DFT results

Formula & Case & Method & Remark & Diffusivity of surface scattering, 1 - p (0 if perfectly specular) & one surface's contribution to (ρ − ρ0)d in a thick film, averaged over all current directions [μΩ cm nm] & Excess resistivity × film thickness per surface, thick-film limit, for current flow along [010] [μΩ cm nm] & Excess resistivity × film thickness per surface, thick-film limit, for current flow along [100] [μΩ cm nm] & per-defect diffuse scattering cross section [Å²] & Resistivity-thickness product increment from surface defects, per unit areal density (1 nm⁻²), referenced to the clean surface [μΩ cm nm] \\
\hline
MnP-type NiSi(001) (Si-term.) + 1 N(ads) per cell & termination with the outermost layer 0.59 Å above the (Ni) layer beneath it, 103 Å² surface supercell & r2SCAN + Boltzmann transport & this method missed its lab check on pure metals; the bare face reconstructs in this cell & 0.718 & 12.70 & 18.53 & 6.94 & 30.0 & 5.31 \\